Crystal; Space group; Theory; Remark; Mixing enthalpy with respect to Fm-3m NiSi2 and Fm-3m PtSi2 [meV per atom]
NiPt3Si8; Pm-3m; DFT (PBEsol); doubtful; 20.16